DFT results

formula	case	theory	remark	result
the gas-phase ion-pair formation e⁻ + tBuI → CH3CICH3⁺ + CH3⁻ + e⁻	parent molecule: tert-butyl iodide	PBE0-D3(BJ)//ωB97X-D3(BJ)	not checked against measurements	thermochemical reaction threshold ΔE(0 K) 10.75 eV
gas-phase reaction Co(EtCp)2 → Co(EtCp) + EtCp	-	PBE0-D3(BJ)	not checked against measurements; a ground state's spin is unsure	BDE_298 348.1 kJ/mol; molar reaction entropy Δ_rS_m at 298 K and 1 bar 223 J/(mol K)
Sb-doped Ge (Fd-3m, 8.1×10²⁰ cm⁻³, 1.85 at.% substitutional Sb)	periodic array of neutral dopants, at the undoped r2SCAN lattice, no spin-orbit coupling, conduction band edge taken at L	HSE06 on r2SCAN geometries	not checked against measurements	free-electron density normalized to the dopant density (n/N_dop) 1
substrate-free HfO2 film with a thickness of 6 cation layers, cut parallel to the (001) plane of the polar Pca21 crystal	polar axis c, with 1 HF taken up on each face per 26 Å² cell, faces named by its polarization as cut	r2SCAN+rVV10	not checked against measurements; the film left that phase as it relaxed, and what it became depends on the search	bond length averaged over cation layer 1 counting inward from the face toward which the polarization points 2.084 Å; bond length averaged over cation layer 2 counting inward from the face toward which the polarization points 2.127 Å; bond length averaged over cation layer 3 counting inward from the face toward which the polarization points 2.124 Å; bond length averaged over cation layer 4 counting inward from the face toward which the polarization points 2.123 Å; bond length averaged over cation layer 5 counting inward from the face toward which the polarization points 2.124 Å; bond length averaged over cation layer 6 counting inward from the face toward which the polarization points 2.086 Å